Simulation summary

compound; symmetry; method; result
tetragonal PaCo2Si2; I4/mmm, No. 139; r²SCAN; "density 9.15 g/cm³; energy above competing phases -94 meV/atom; cohesive energy 5.75 eV/atom; states at Fermi level 0.49 per eV per atom"
orthorhombic Hf4Nb4TlGe8Sb4Te4; Cmmm, No. 65; r2SCAN+rVV10; volume 22.0 Å³ per atom